Within mBEEF, the (010) surface of Ge3SiC4 in Cm (9.8 Å film) (remark: doubtful: it includes the strain energy of another functional's geometry) is found to have a surface energy of 1.01 J/m².
a (100)-oriented Li4IrO5 surface in I4/m, #87 (9.9 Å film) was studied in HSE06, where its density of states within about 0.2 eV of the Fermi level equals 0.350 states/eV per atom.
A neutral Se vacancy in Mo3VS6Se2 in P-6m2 (36-atom cell) was studied in HSEsol, where its calculated gap between filled and empty levels equals 0.000 eV.
a (010)-oriented NbCoAs surface in Pnma, #62 (5.6 Å film) was studied in HSE06, where its calculated band gap equals 0.00 eV.
CsRbInBiI6 in R3, #146 was studied in GGA-PBEsol, where its bulk modulus equals 13 GPa.
CoCu6 in R-3m was studied in PBEsol+DMFT, where its largest lasting moment of a d shell in the paramagnet equals 0.975 μB, its largest instantaneous moment of a d shell equals 1.640 μB and its mass enhancement of the quasiparticles equals 2.383.
a (010)-oriented CaZnAs surface in C2/m, #12 (6.3 Å film) was studied in LDA, where its electron affinity equals 3.64 eV.
Within r²SCAN, InAl2NP2 in I-4m2, #119 is found to have a hole mass (harmonic mean over directions) of 0.270 m_e.